Q: What does HSE06 give for calcium zinc ruthenium oxide (Ca2ZnRuO6) [C2/m]?
A: The computed band gap is 0.7 eV.